With DFT-HSE06, we obtain for CaY2AlO (No. 123) an average DOS within approximately ±0.4 eV of the Fermi level of 0.365 states/eV per atom, a shear modulus (VRH average) of 57.88 GPa, a VRH Young's modulus of 139.0 GPa, an elastic stiffness constant C11 of 156.4 GPa, an elastic stiffness constant C12 of 49.07 GPa and an elastic stiffness constant C13 of 38.18 GPa.